Calculations on Na6AuBr8 in I4/mmm with r2SCAN+rVV10 yield a shortest Au–Br bond length of 2.61 Å and a shortest Na–Br bond length of 2.90 Å.
With DFT-r2SCAN, we obtain for Ca2PtIn in Amm2 a volume of 27 A^3/atom.
Calculations on AgPb2Cl5 in C2/c with r2SCAN shifted to the HSE06 gap + SOC yield a n∞ of 2.18, an ε_inf of 4.74, a RI at 589 nm of 2.27, a birefringence in the long-wavelength limit of 0.066, a Δn(589 nm) of 0.085 and an Abbe coefficient of 16.
Calculations on La2Ru4IrB4 in Fmmm with DFT-r2SCAN yield a number of electrons in occupied 5d states per La atom of 2.0, an occupied La 5d band centre relative to EF of -2.78 eV, a number of electrons in occupied 4f states per La atom of 0.2, an occupied La 4f band centre relative to EF of -1.83 eV, a number of electrons in occupied 4d states per Ru atom of 7.2 and an occupied Ru 4d band centre relative to EF of -2.54 eV.
Calculations on Sc4SeS2 in R-3m with DFT-r2SCAN yield an average atomic basin volume of scandium from Bader analysis of 15.2 Å3, an average atomic basin volume of selenium from Bader analysis of 27.9 Å3 and an average atomic basin volume of sulfur from Bader analysis of 24.9 Å3.
With DFT-r2SCAN, we obtain for SrAcTcN4 in P2_1/m a first-order pressure coefficient of the electronic gap of -68.5 meV/GPa, a theoretical volume deformation potential of the band gap aV of 2.80 eV and a bulk modulus (K) of 40.8 GPa.
Calculations on Pb2PdF6 in Cmce with DFT-r2SCAN yield a c-axis hole mass mh,c of 20 m₀ and an effective hole mass parallel to b of 20 m₀.
With DFT-r2SCAN, we obtain for Ca3Ni2As4 in C2/m an absorptive part ε2 of the interband dielectric function averaged from 800 to 2500 nm of 11.
Calculations on Pd2GeSi in Pmc2_1 with DFT-r2SCAN yield a partial DOS of Pd 4d states at EF per eV and Pd atom of 0.16, a partial DOS of Ge 4s states at EF per eV and Ge atom of 0.074, a partial DOS of Ge 4p states at EF per eV and Ge atom of 0.23 and a partial DOS of Si 3p states at EF per eV and Si atom of 0.25.
With r2SCAN+rVV10, we obtain for La6As3P2S in C2/m an ε1 at 633 nm of 8.6 and an imaginary part of the dielectric function at 633 nm of 7.4.
Calculations on Zr4NbNi4P4 in I4/m with DFT-r2SCAN yield an ε1 at 633 nm of 2.2 and an imaginary part of the dielectric function at 633 nm of 18.
With DFT-HSE06, we obtain for La2Co2Sn in Cmmm a theoretical VBM–CBM gap of 0.0 eV.